Computed values

When FeCrTeO6 [P42nm] is calculated with HSE, the calculated direct gap E$_g$^dir is 2.82 eV. When Sc5Hf5Si6 [Amm2] is calculated with r2SCAN+rVV10, the net magnetic moment μ is 0.00 μB per atom. We ran r2SCAN+Gutzwiller on ScFe$_2$SiC [#63] and found that its mass enhancement in the Gutzwiller approximation is 1.14, its electronic specific heat coefficient per formula unit (Gutzwiller approximation) is 11.3 mJ/(mol K²) and its single-component local moment m$_{rms}$ of the most magnetic site within the Gutzwiller approximation (GA) is 1.61 Bohr magnetons. We ran r²SCAN on the (0001) surface of MnNb4S8 [P63/mmc] and found that its work function φ is 4.46 eV. When the NdNiRu (001) surface [#74] is calculated with r²SCAN, the work function φ is 3.17 eV. When Bi2Te2S [Pnma] is calculated with r2SCAN+rVV10, the net magnetic moment μ is 0.00 μB per atom. We ran r²SCAN on LiPt6Zn2 [P42/mnm] and found that its rigidity modulus is 71 GPa and its Young modulus is 188 GPa. When Fe$_3$NiAs$_4$ [#6] is calculated with r2SCAN+rVV10, the bulk modulus K is 107 GPa. When the RhAs (101) surface [#62] is calculated with r2SCAN+rVV10, the work function φ is 5.16 eV. We ran the study of doping limits (r2SCAN+rVV10, against HSE06's band edges) on Ta3TeI6Br [Cm] and found that its p-type Fermi level limit above E$_v$ is -0.08 eV and its E$_{CBM}$ − E$_{pin}$ for n-type doping is -0.07 eV. We ran r2SCAN+rVV10 on cuspidine-type La$_4$Ga$_2$O$_9$ and found that its elongation ratio of the Wulff shape is 1.26, its equilibrium morphology flatness is 1.05, its surface area fraction of the dominant form on the equilibrium crystal shape is 53 %, its ⟨γ⟩_Wulff is 1.05 J/m^2, its energy of formation of a 5 nm nanocrystal is -3.112 eV per atom and its sphericity Ψ of the equilibrium particle shape is 0.87. We ran r²SCAN on GaAlAsP [#160] and found that its high-frequency dielectric constant ε$_∞$ (r2SCAN) is 8.96. We ran r2SCAN+rVV10 on a neutral Br vacancy in Rb$_2$SbBr$_5$ [#107] (at the Br-rich extreme) and found that its E$_f$ is 1.60 eV. We ran r²SCAN on a neutral Pt vacancy in Li4Pt3Si [R32] and found that its ΔM$_{tot}$ per vacancy is 0.00 Bohr magnetons. We ran HSE on MgCd4Se5 [I-4] and found that its formation energy from the elements is -0.89 eV per atom. We ran r²SCAN on BaZn$_2$O$_3$ [#36] and found that its rigidity modulus is 30 GPa and its Young modulus is 83 GPa.